Task: estimate the ωB97X-D3(BJ) result for gaseous Zr(SH)4⁻ (doublet, anion of: tetrakis(sulfanyl)zirconium).
Answer: center-to-ligand d_min(Zr–S) 2.481 Å, longest centre–ligand distance r_max(Zr–S) 2.502 Å, smallest S–Zr–S bond angle 104 ° and widest angle at zirconium between two Zr–S bonds 111 °